* 4H-carborundum [P6_3mc, no. 186], oxygen incorporated on the carbon sublattice (O(C)), 4H polytype, charge 0, Cs symmetry, atom: the defect's O, with 2 Si as neighbours: DFT (r2SCAN) on-site force constant (stiffest axis, with all other atoms held) 37.2 eV/Å², on-site force constant (middle axis, with all other atoms held) 9.00 eV/Å², on-site force constant (softest axis, with all other atoms held) 5.26 eV/Å²